Simulation summary

Neutral boron at an interstitial site in WMoN₂ (P3m1, No. 156) (32-atom cell, from the pure elements) was studied in r2SCAN (remark: doubtful: it includes the strain energy of another functional's geometry), where its defect formation enthalpy ΔH_f equals 4.41 eV.